GaAs5Se6Te3 (P3m1), (0001)-plane biaxial strain: +3%, cell clamped out of plane by HSE06+D3(BJ) => theoretical electronic band gap 0.72 eV
Ga5Sr5Si (P-6m2) by r2SCAN+rVV10 => theoretical electronic band gap 0.00 eV